DFT results

Within HSE06 on r2SCAN geometries, an O atom (bonded to 3 In; 3.07 Å from the defect) at interstitial H (charge -1; as H on metal; nearest metals Ga at 1.5 Å, In at 3.0 Å, Ga at 3.2 Å, Ga at 3.4 Å and Ga at 3.5 Å) in low-density a-InGaZnO₄ (ρ = 4.75 g/cm³) (remark: such values missed their lab check; a learned potential made the glass; usually not the lowest form at this charge) is found to have a ¹⁷O QCC (C_Q) of 5.38 MHz.